InMe3 adsorbed on bare diamond(100), with symmetric dimers (2×1), coverage 0.99 per nm², reacted: split into InCH3 (on C) and 2 × CH3 (on C), 2 In-C bonds opened by RPBE-D3//r²SCAN+rVV10 (remark: the same calculation in r2SCAN+rVV10 missed its lab check) -> reactive adsorption energy E_ads vs. gas-phase adsorbate (more negative = stronger binding) -5.53 eV
HfSiO4 in I41/amd, Al on Si's site next to B on Si's site, in its lowest form at each charge by HSEsol (remark: the pair may not be bound; not checked against measurements) -> V_rel (q = -2, EF = VBM) -0.9 Å3, relaxation volume ΔV_rel of the -2 charge state, Fermi energy at the conduction band edge -8.1 Å3, dE_f/dε_∥ ((001) biaxial strain, tension positive, charge state -2, EF = E_VBM) 48 meV/%, lowest slope of formation energy vs. tensile strain among defect orientations, uniaxial stress along [100], charge -2, Fermi level at the valence band maximum 22 meV/%, formation energy change per unit tensile strain under [100] uniaxial stress, highest value over orientations, q = -2, EF at the valence band maximum 24 meV/%
gaseous MnCp(NH2), name: amido(cyclopentadienyl)manganese by binary-encounter-Bethe (BEB) theory on G0W0 levels//ωB97X-D3(BJ) (remark: not checked against measurements) -> total ionization cross section at an incident electron energy of 8 eV 0.0353 Å², total ionization cross section at an incident electron energy of 10 eV 0.682 Å², total ionization cross section at an incident electron energy of 12 eV 1.69 Å², total ionization cross section at an incident electron energy of 15 eV 3.74 Å², total ionization cross section at an incident electron energy of 20 eV 7.61 Å², total ionization cross section at an incident electron energy of 30 eV 13.2 Å²
initially bare 4H-SiC(11-20) slab + 14.9 O nm⁻², reaction O(g) → O(surface), 1.07 nm² supercell by r²SCAN+rVV10 (remark: this method missed its lab check on metals; a lower structure may exist; a rebuilt layer, which a real surface needn't reach) -> mean reaction energy between zero coverage and this coverage -6.81 eV
Ge(100)-(2×1), with one OH and one H on each dimer, and every OH on the same side of the row, C atom (in C2H6Ga; bonded to 3 H and Ga; one of 2 alike) of the adsorbed product of the step O-H* + GaMe3 → O-GaMe2* + CH4, coverage 0.78 per nm² by r²SCAN+rVV10 (remark: the product may have lower forms) -> bonded C–H distance 1.09 Å, bonded C–Ga distance 1.95 Å, height relative to the topmost heavy atom of the surface before adsorption 2.0 Å
GaAlAs2 (P-4m2) containing 1.4×10²¹ Zn atoms/cm³ in place of 12.5% of the Al atoms, ordered alloy, neutral dopants in a periodic supercell, undoped r2SCAN lattice parameters, without SOC by r2SCAN (remark: not checked against measurements) -> energy of the Γ valley above the CBM (undoped) 0.074 eV, change with doping in the energy of the zone-centre valley relative to the conduction band edge -0.017 eV, Ec(0.94 of Γ→M) − E_CBM in the undoped host 0.303 eV, doping-induced change in the energy of the electron valley at 0.94 along the Γ→M line above the conduction band edge 0.041 eV
m-HfO2(-111) (bare, then O exchanged for 2 Br, 3.1/nm²), recoil ejection of Hf from the surface, kick along the outward normal to Hf, 5 Hf-O and 2 Hf-Br bonds to the surface, 2.43 Å below the highest atom, 1.31 nm² cell at 0 K by r2SCAN (remark: on a coarse k-mesh that may miss the band edges) -> computed Eg (slab, before recoil) 3.29 eV
amorphous gallium zinc oxide with an atomic Ga:Zn ratio of 2:1, O atom (bonded to 3 Ga; 2.15 Å from the defect) at interstitial H (charge +1; as a hydroxyl; nearest metals Ga at 2.4 Å, Zn at 2.5 Å, Zn at 2.6 Å, Ga at 2.8 Å and Ga at 3.1 Å) by r2SCAN (remark: such values missed their lab check; a learned potential made the glass) -> C_Q(¹⁷O) 5.10 MHz, EFG asymmetry parameter η 0.33